{"compound": "Cd2CuC10N4O8H14Cl4", "space_group": "P-1, no. 2", "method": "DFT (r2SCAN)", "elastic-constant Debye temperature T_D [K]": 257.2}
{"compound": "MnAu4Mg3", "space_group": "I4/mmm", "system": "+0.75% biaxial strain in the (001) plane", "method": "DFT (PBEsol)", "electronic density of states near the Fermi level (within about 0.2 eV) [states/eV per atom]": 0.344, "spin polarization P close to the Fermi level [%]": -14.26, "maximum local spin moment [μ_B]": 3.820, "strain energy per atom [meV atom⁻¹]": 0.663, "mean in-plane normal stress in the tension-positive convention [GPa]": 0.780}
{"compound": "ScBN2", "space_group": "R3m, no. 160", "method": "DFT (PBEsol)", "lowest zone-center optical phonon frequency (negative if imaginary) [cm-1]": 165.0}
{"compound": "ilmenite-type ZnGeO3", "space_group": "R-3, no. 148", "method": "DD-RSH-CAM", "theoretical band gap [eV]": 5.83}
{"compound": "HfTaCoSi2", "space_group": "I-4m2", "method": "MACE-MPA-0 (machine-learned potential)", "remark": "without LO-TO splitting", "highest-frequency Γ mode without LO–TO splitting [cm-1]": 570}
{"compound": "Rh3IrAl4", "space_group": "P4/mmm", "method": "DFT (r2SCAN)", "theoretical band gap [eV]": 0.00}
{"compound": "Ba2AlNbO6", "space_group": "Fm-3m, no. 225", "system": "+1% isotropic strain within the (111) plane", "method": "DFT (r2SCAN)", "remark": "doubtful: the result may have an error that comes from the set-up or the analysis", "harmonic mean of the directional hole effective masses [m_e]": 1.320}
{"compound": "LiAgB2S4", "space_group": "I-4", "method": "DFT (r2SCAN)", "enthalpy of formation [eV per atom]": -0.64}
{"compound": "CoNi2Pd", "space_group": "P4/mmm, no. 123", "system": "-1% isotropic strain within the (001) plane", "method": "WC", "net magnetic moment μ [μB per atom]": 0.84}
{"compound": "HfTaAl", "space_group": "P63/mmc, no. 194", "method": "hybrid DFT (HSE06)", "B_0 [GPa]": 152}
{"compound": "Rb2MgBr2Cl2", "space_group": "I4/mmm, no. 139", "method": "hybrid DFT (HSE06)", "theoretical minimum direct band gap [eV]": 5.620, "harmonic mean of the directional hole effective masses [m_e]": 1.953}
{"compound": "NaBaCdBi", "space_group": "P4/nmm, no. 129", "method": "PET-OMat-S (machine-learned potential)", "lowest zone-center optical phonon frequency (negative if imaginary) [cm-1]": 15.07}